La$_5$YTi$_6$Sb$_6$O$_{36}$ (space group C2, no. 5)
functional: HSE
calculated band gap: 4.74 eV

MgIn$_2$Te$_4$ (space group R-3m, no. 166)
functional: r2SCAN+rVV10
elongation of the crystal's equilibrium form: 1
degree of flatness of the equilibrium particle shape: 3.04
area fraction of the dominant facet family in the Wulff shape: 63 %
surface energy weighted by Wulff facet area fractions: 0.23 J m-2
5 nm particle formation energy: -0.515 eV atom⁻¹

YGe$_3$(130) slab (space group Cmcm, no. 63)
functional: LDA
electron work function: 4.22 eV

Li9Mg8Ni2 (space group Cmmm)
functional: r²SCAN
G-modulus: 15 GPa
tensile modulus: 39 GPa